We ran r²SCAN ΔSCF on the (O_i–B_Si) defect complex in β-silicon nitride (P63/m, no. 176) (charge -1, atom: O with 1 N at 1.52 Å and 1 Si at 1.77 Å, part of the defect) (remark: such values missed their lab check) and found that its O 1s core-level binding energy shift relative to substitutional O on the N site in charge state +1 is -3.28 eV, its initial-state O 1s binding-energy shift with respect to the O_N defect with charge +1 is -3.01 eV and its O 1s XPS shift due to final-state effects (referenced to oxygen substituting for nitrogen in the +1 charge state) is -0.27 eV.

When the reaction Ru(EtCp)2 → C14H17Ru* + H* (by C-H scission; Ru(EtCp)2 = bis(ethylcyclopentadienyl)ruthenium) at a full inhibitor layer of 1,3-dimethylimidazol-2-ylidene (bound by IMe → C5H7N2* + ½ H2; 3.8 per nm²) on pristine Ru(0001) (1.57 nm² supercell) is calculated with optB88-vdW//r²SCAN+rVV10 (remark: not checked against measurements), the ΔE, separated reactants → adsorbed products is 2.04 eV.

When the reaction O-H* + SiH3(NSi2H6) → O-SiH2(NSi2H6)* + H2 (first ligand exchange) on SiO2(101) (α-cristobalite, 4.9 single silanols/nm²) (1.63 nm² supercell) is calculated with transition-state theory on HSE06-D3(BJ)//r²SCAN+rVV10 (remark: r2SCAN+rVV10 missed its lab check on barriers), the log10(r/s⁻¹) per free site from the gas at 1 Torr and 100 °C is -11.1, the log10(r/s⁻¹) per free site from the gas at 1 Torr and 200 °C is -8.9, the log10(r/s⁻¹) per free site from the gas at 1 Torr and 300 °C is -7.4, the log10(r/s⁻¹) per free site from the gas at 1 Torr and 400 °C is -6.3, the log_10 k(100 °C) for barrier crossing by the adsorbed reactant (k in s⁻¹) is -7.3 and the log_10 k(200 °C) for barrier crossing by the adsorbed reactant (k in s⁻¹) is -3.5.

We ran r²SCAN with semicore states on a Zn atom (bonded to 5 O at 1.92 to 2.30 Å) in amorphous InGaZnO4 of low density (5.53 g/cm³) (defect-free, quenched sample 5) (remark: such values missed their lab check; a learned potential made the glass) and found that its C_Q(⁶⁷Zn) is 17.0 MHz.

When the gas-phase reaction TeH(OMe) → TeH + OMe is calculated with r²SCAN-D4//PBE0-D3(BJ) (remark: not checked against measurements; spin-orbit coupling is treated only roughly), the bond dissociation enthalpy at 298 K is 180.3 kJ/mol.

We ran HSE06 on r²SCAN geometries on a Ga atom (bonded to 4 O; 3.15 Å from the defect) at an O vacancy holding one H (charge -1; as H on metal; the missing O was bonded to 2 In and 1 Ga; nearest metals In at 1.9 Å, In at 2.1 Å, Ga at 2.9 Å, In at 3.1 Å and Ga at 3.2 Å) in amorphous In-Ga-Zn oxide (In:Ga:Zn = 4:2:3) (remark: such values missed their lab check; a learned potential made the glass; it may ionize in a larger cell; metals trap two of the electrons, and in HSE06 such forms are almost never as stable as charge +1; includes a lasting rearrangement of the glass; the sign means little, as η is near 1) and found that its NQCC C_Q for Ga-71 is -17.4 MHz.

We ran r²SCAN on the (V_N–V_B) defect complex in cubic boron nitride (charge state -2) (remark: such values missed their lab check) and found that its mean initial-state N 1s binding energy shift of 3 atoms at 2.1 Å from the defect centre, relative to the pristine crystal is -3.82 eV and its initial-state N 1s BE shift vs. pristine bulk (one atom, 2.6 Å from defect center) is -1.00 eV.

When one Sn atom on free-standing monolayer h-BN with a four-atom hole (one N and its three neighbours) whose 6 rim atoms are replaced by O is calculated with RPBE on r²SCAN+rVV10 geometries (remark: the same calculation in r2SCAN+rVV10 missed its lab check), the maximum binding energy over all sites, relative to the free atom (positive = bound) is 0.06 eV, the ETS − E_free atom for penetration through the sheet is 1.54 eV, the energy at the most stable site relative to an adatom on the pristine sheet is -0.02 eV and the energy change from an adatom on the pristine sheet to the transition state for crossing the sheet is 1.59 eV.

We ran r²SCAN+rVV10 on an unsupported 8-cation-layer (101) slab cleaved from ferroelectric o-Hf0.5Zr0.5O2 (Pca21) (spontaneous polarization along c, Hf and Zr on alternating atomic planes, 2 F⁻ per 37 Å² added at the positive surface with an equal number of O exchanged for F at the negative one) (remark: not checked against measurements; it may have no barrier to the lower form; only metastable) and found that its average bond length d_avg of F coordinated to 2 metal atoms at the surface with positive polarization charge is 2.21 Å, its average net atomic charge (Bader) of fluorine with 2 cation neighbors at the polarization's positive face is -0.78 e, its average bond length d_avg of O coordinated to 3 metal atoms at the surface with positive polarization charge is 2.15 Å and its average net atomic charge (Bader) of oxygen with 3 cation neighbors at the polarization's positive face is -1.30 e.

When the reaction HfCl4 → HfCl3* + Cl* at a full inhibitor layer of isopropanol (bound by iPrOH → C3H7O* + ½ H2; 4.0 per nm²), less one molecule per cell, on pristine W(110) (1.48 nm² supercell) is calculated with rev-vdW-DF2//r²SCAN+rVV10 (remark: not checked against measurements; an unconfirmed saddle), the ΔE‡ relative to the separated reactants is -2.21 eV and the change in transition-state energy due to the inhibitor (inhibited − uninhibited, most favorable site on each) is 0.41 eV.

We ran r²SCAN ΔSCF on a Zn atom (neighbours O at 1.97, 1.97 and 1.99 Å; H at 1.65 Å; nearest metal Zn at 2.78 Å; 1.65 Å from the defect) at an O vacancy holding one H (charge -1; as H on metal; the missing O was bonded to 1 In, 1 Ga and 2 Zn; nearest metals Zn at 1.9 Å, Zn at 1.9 Å, In at 2.5 Å, Ga at 2.9 Å and In at 3.4 Å) in amorphous InGaZnO_x (In/Ga/Zn molar ratio 1/1/2) (remark: not checked against measurements; a learned potential made the glass; it may ionize in a larger cell; metals trap two of the electrons, and in HSE06 such forms are almost never as stable as charge +1; includes a lasting rearrangement of the glass; without the cell's charged background, about 0.2 eV higher per unit of positive charge) and found that its Zn 2p core-level shift (CLS) from the mean Zn binding energy in the pristine film is 0.48 eV.

We ran r²SCAN+rVV10 on SiPh(OMe)3 adsorbed on TiN(111), with a full layer of O in the places of the next N, and H on one O in three (molecular adsorption, coverage 0.62 nm⁻²) (remark: an idealized termination) and found that its O-H(surf)···O hydrogen bond length (shortest, H···O) is 1.76 Å, its largest change in C-O bond length on adsorption is 0.018 Å and its largest change in Si-O bond length on adsorption is 0.014 Å.

When an adlayer of atomic N on Mo/N-terminated β-Mo2N(001) (surface cell area 1.08 nm²) is calculated with r²SCAN+rVV10//rev-vdW-DF2 (remark: not checked against measurements; the surface itself rearranges; a forced packing, past saturation), the integral formation energy per adsorbate at 17.6 nm⁻², referred to gaseous N2 is -0.24 eV.

When Mo_Hf in hafnium nitride (HfN) (Fm-3m, no. 225) is calculated with PBEsol on r²SCAN geometries (remark: not checked against measurements), the dissolution energy of Mo with elemental bulk Mo and Hf as reference states is 2.85 eV.

When anti-site disordering in titanium aluminide (TiAl) (P4/mmm, no. 123) (chemical long-range order 0.00 on a scale from 0 for random to 1 for ordered) is calculated with LDA on PBEsol geometries, the N(EF) is 0.94 states/(eV atom) and the E − E_perfect per atom is 0.170 eV/atom.

When an isolated pair of neutral Al and Sb atoms (lowest electronic state found) is calculated with scalar-relativistic r²SCAN, the energy separation of the two lowest-lying electronic configurations found at an internuclear distance of 0.45 Å is 0.02 eV, the energy separation of the two lowest-lying electronic configurations found at an internuclear distance of 0.5 Å is 0.77 eV, the energy separation of the two lowest-lying electronic configurations found at an internuclear distance of 0.6 Å is 0.57 eV, the energy separation of the two lowest-lying electronic configurations found at an internuclear distance of 1.8 Å is 0.93 eV, the energy separation of the two lowest-lying electronic configurations found at an internuclear distance of 2 Å is 0.16 eV and the energy separation of the two lowest-lying electronic configurations found at an internuclear distance of 2.2 Å is 0.41 eV.

We ran HISS on an O vacancy with added SH near the interface of amorphous SiO2 on amorphous InGaZnO4 (model 2) (0.5 Å into the amorphous InGaZnO4 from interface 1) (remark: one site in one model; shallow levels aren't counted; the passivant doesn't stay bonded at the defect) and found that its stable defect charge from VBM to CBM of amorphous InGaZnO4 is 1 e.

We ran r²SCAN on an In atom (bonded to 5 O; 2.44 Å from the defect) at interstitial H (charge -1; as a hydroxyl; nearest metals Ga at 2.3 Å, In at 2.4 Å, In at 2.4 Å, Zn at 2.5 Å and Ga at 2.5 Å) in amorphous InGaZnO_x (In/Ga/Zn molar ratio 2/2/1) (remark: not checked against measurements; a learned potential made the glass; it may ionize in a larger cell; metals trap two of the electrons, and in HSE06 such forms are almost never as stable as charge +1; without the cell's charged background, about 0.2 eV higher per unit of positive charge; with the core hole its sign may differ) and found that its initial-state indium 1s core-electron binding energy minus its mean value in the film without defects is -0.33 eV and its initial-state chemical shift of the In 1s XPS binding energy from the same atom's defect-free value is -0.04 eV.

We ran PBEsol on HSE06 geometries on Ti_Hf in monoclinic hafnium oxide (charge +1, spin 1/2, about C1 symmetry, nucleus: O with 3 Hf at 2.05 to 2.12 Å, 2.73 Å from the atom with the most spin) and found that its isotropic hyperfine parameter a for ¹⁷O is -2.03 MHz, its axial component of the ¹⁷O hyperfine tensor, (A∥ − A_iso)/2 is -7.48 MHz, its electric quadrupole interaction constant eQV_zz/h of O-17 is -0.59 MHz and its N↑ − N↓ in the atom's Voronoi cell is 0.046 electrons.

We ran PBE0-D3(BJ)//ωB97X-D3(BJ) on gaseous CF3OCHF2 (name: difluoromethyl trifluoromethyl ether) and found that its vertical ionization energy is 13.42 eV.

When V_In in zincblende indium phosphide (F-43m, no. 216) (charge 0, spin 1/2, about Cs symmetry, nucleus: In with 3 P at 2.59 to 2.60 Å, with the most spin) is calculated with PBEsol on HSE06 geometries (remark: a lower, rearranged state exists; the state is in doubt; the isotropic part lacks core polarization), the ¹¹⁵In isotropic hyperfine constant is 3133 MHz and the ¹¹⁵In anisotropic HF coupling A_aniso (A∥ = A_iso + 2A_aniso) is 70.2 MHz.

When the reaction BN* → B* + N* on Ir(211) is calculated with RPBE//rev-vdW-DF2 (remark: the barrier may be too low, as DFT didn't follow the whole path), the Ea from the adsorbed reactant is 1.23 eV.

When the gas-phase reaction InH3(CO) → InH3 + CO is calculated with ωB97M(2)//PBE0-D3(BJ) (remark: this method missed its lab check), the bond dissociation enthalpy at 298 K is 24.3 kJ/mol.

We ran ωB97X-D3(BJ) on gaseous MnBr (name: manganese monobromide) and found that its Hirshfeld charge on Mn is 0.33 e, its Hirshfeld charge on Br is -0.33 e, its Mn Hirshfeld spin population is 5.81 and its Br Hirshfeld spin population is 0.19.

When the gas-phase ligand-exchange reaction WOCl4 + SiH(CH3)3 → WH(O)Cl3 + SiCl(CH3)3 is calculated with transition-state theory with Eckart tunneling on PBE0-D3(BJ)//ωB97X-D3(BJ) (remark: not checked against measurements), the log10(k∞/cm³ molecule⁻¹ s⁻¹) at 100 °C is -21.6, the log10(k∞/cm³ molecule⁻¹ s⁻¹) at 200 °C is -20.2, the log10(k∞/cm³ molecule⁻¹ s⁻¹) at 300 °C is -19.3 and the log10(k∞/cm³ molecule⁻¹ s⁻¹) at 400 °C is -18.6.

We ran r²SCAN on Co at the Cu(111)/Ta2N(0001) coincidence interface (trigonal Ta2N, Ta-terminated) (Γ = 1/0.72 atoms/nm², 13:9 interface supercell, twisted by 13.9°, Ta2N lattice strained -1.2% and -1.2%) (remark: not checked against measurements; an idealized interface, with no sites tried inside the Ta2N) and found that its solute segregation energy to the lowest-energy site from a substitutional site in bulk Cu (negative if bound) is -0.28 eV.

We ran PBEsol on r²SCAN geometries on Cu on Al's site in RuAl (Pm-3m) (remark: not checked against measurements) and found that its dissolution energy of Cu with elemental bulk Cu and Al as reference states is 2.26 eV.

We ran r²SCAN+rVV10 on atomic H adsorbed on 4H-SiC(0001), with one H on each top Si atom (coverage 1.02 per nm²) (remark: at best metastable, as a reacted form is lower in r2SCAN+rVV10; a bond of the surface opens) and found that its adsorbate charge state from Bader charge analysis (net charge, electron gain negative) is 0.05 e, its E_vac(after adsorption) − E_vac(before adsorption) is -0.06 eV and its magnitude of the net Hirshfeld spin moment on the adsorbate is 0.03 μ_B.

We ran HSE06 + transition-state theory with a kT/h prefactor on ordinary Al–O bond in the vicinity of the interface of amorphous ZrO2 on amorphous Al2O3 (1.0 Å into the amorphous Al2O3 from interface 1, total charge 0, reaction: Al-O + H2 → Al-H + H-O) (remark: one path at one site in one model; not checked against measurements) and found that its log10 of the forward rate constant (s⁻¹) from the ZPE-corrected barrier at 125 °C is 9.9, its log10 of the forward rate constant (s⁻¹) from the ZPE-corrected barrier at 400 °C is 11.4, its base-10 logarithm of the reverse rate constant (s⁻¹) including zero-point energy at 125 °C is 8.8 and its base-10 logarithm of the reverse rate constant (s⁻¹) including zero-point energy at 400 °C is 10.7.

When the aqueous cleavage of the Si-O bond of Si(OH)2F-OSi(OH)3 (a cluster model of SiO2) by OH⁻ (1 further explicit water, etchant at 1 mol/L, associative path) is calculated with r²SCAN-D4/SMD//B3LYP-D4 (remark: this method missed its lab check; with so few waters the separated reactants lie too high, so the etchant seems too reactive), the ΔGRC relative to isolated reactants (T = 25 °C) is -69.8 kJ/mol, the Gibbs free energy of the first transition state (Si-O bond formation and H transfer) relative to the separated reactants at 25 °C is -25.9 kJ/mol, the Gibbs free energy change for forming the intermediate adduct from the separated reactants at 25 °C is -62.7 kJ/mol, the ΔG(isolated reactants → transition state 2) for cleavage of the Si–O bond at 25 °C is -27.3 kJ/mol and the product-complex free energy at 25 °C, referenced to the free reactants is -55.8 kJ/mol.

We ran PBEsol + Kubo-Greenwood on Si randomly substituted for W in pentatungsten trisilicide (W5Si3) (I4/mcm, no. 140) (6.2 defects per 100 lattice sites, i.e. 10% of the W sublattice, static lattice, directionally averaged) (remark: not checked against measurements; spin-orbit coupling, which is left out, would probably raise it) and found that its residual (zero-temperature) resistivity is 133 uOhm cm and its ratio of residual resistivity ρ0 to defect content is 21 μΩ cm per % of sites.

When gaseous FeMe (name: methyliron) is calculated with B2GP-PLYP-D3(BJ)//ωB97X-D3(BJ) (remark: not checked against measurements; spin-contaminated), the vertical ionization energy is 6.84 eV, the adiabatic ionization energy (AIE) is 6.84 eV, the vertical electron affinity is 0.76 eV, the adiabatic electron affinity (AEA) is 0.85 eV and the anion vertical electron detachment energy (VEDE) is 0.89 eV.